Calculated properties

| formula | space group | case | functional | remark | surface energy [J/m2] |
|---|---|---|---|---|---|
| (110) Ca$_2$Ti$_2$MnO$_8$ surface | C2/m | film thickness 5.2 Å | r2SCAN | doubtful: it includes the strain energy of another functional's geometry | 1.04 |